DFT results

crystal & symmetry & case & functional & remark & isotropic component of the aluminum-27 hyperfine interaction [MHz] & ²⁷Al anisotropic hyperfine constant b (A∥ = a + 2b) [MHz] \\
\hline
wurtzite aluminium nitride & P6$_3$mc, No. 186 & Sc–Zr complex ($\mathrm{Sc_{Al}}$–$\mathrm{Zr_{Al}}$), charge 0, spin 1/2, about C1 symmetry, nucleus: Al with 4 N at 1.88 to 1.89 Å, 3.2 Å from the atom with the most spin & r2SCAN on HSE06 geometries & the isotropic part lacks core polarization & 17.2 & 0.80 \\
α-aluminum(III) oxide & R$\bar{3}$c, No. 167 & Zn–Zr complex ($\mathrm{Zn_{Al}}$–$\mathrm{Zr_{Al}}$), charge -1, spin 1/2, about C1 symmetry, nucleus: Al with 6 O at 1.78 to 2.01 Å, 3.64 Å from the atom with the most spin & r2SCAN on HSE06 geometries & the isotropic part lacks core polarization & 28.4 & 1.26 \\